DFT results

monoclinic Sc4AuSeS2 (space group P2/m), neutral scandium vacancy defect (next to 1 Au, 3 S and 2 Se), 32-atom simulation cell
functional: DFT-r2SCAN
average outward breathing displacement of the defect's nearest neighbours: 0.005 Å
greatest distance moved by any host atom: 0.142 Å